formula; system; functional; remark; frequency below which phonons carry 50% of the heat [THz]; phonon mean free path at 50% cumulative thermal conductivity [nm]
4H-SiC; lead incorporated on the silicon sublattice, 4H, Si(h) site, neutral defects at 1×10²⁰ cm⁻³, 300 K, RTA; HSE06 (partly with r2SCAN force constants) + T-matrix and Boltzmann transport; "the same calculation in r2SCAN missed its lab check; from a small supercell, whose images affect the defect strongly"; 6.7; 79